First-principles data

1. Zn diffusion along the coincidence interface between Cu (111) and the O-terminated (0001) face of α-quartz SiO2, coincidence-site match of 4:1 surface cells, θ = 0°, SiO2 strain 2.8%, 2.8%: RPBE (remark: the same calculation in r2SCAN missed its lab check; an idealized interface) Em of the substitutional Zn–Cu vacancy pair along [-101] 1.06 eV, Em of the substitutional Zn–Cu vacancy pair along [1-21] 1.06 eV